| Crystal | Space group | Functional | Shortest distance from Lu to its first shell of neighbours [Å] | Longest distance from Lu to its first shell of neighbours [Å] |
|---|---|---|---|---|
| I6LuSb | #5 | r²SCAN+D3(BJ) | 2.971 | 2.976 |